Calculated properties

Task: estimate the PET-OMAD-S+D3(BJ) (machine-learned potential) result for NbSe2Br2 (C2/m).
Answer: formation energy -0.90 eV per atom